DFT results

ZrNbAs (space group I4/mmm), +0.8% biaxial strain in the (001) plane by HISS -> volume 18.3 Å³ per atom
tetragonal CaSn2S3 (space group I4/mmm), +1.5% uniaxial strain parallel to [100] by DFT (r2SCAN) -> volume 24.4 Å³ per atom
orthorhombic CaIrFeGe2 (space group F222) by hybrid DFT (HSE06) -> volume 17.8 Å³ per atom
tetragonal Ca2SrZr2O7 (space group I4/mmm) by MACE-MPA-0 (machine-learned potential) -> volume 14.8 Å³ per atom